C [Fd-3m, no. 227], substitutional oxygen atom next to a substitutional aluminum atom, charge -2, spin 1/2, about C1 symmetry, nucleus: C with 3 C at 1.48 to 1.49 Å, with the most spin by r2SCAN on HSE06 geometries (remark: in a test radical the isotropic part was over 25% off the all-electron value) => isotropic ¹³C hyperfine coupling a 215 MHz, axial ¹³C hyperfine coupling b (A∥ = a + 2b) 73.3 MHz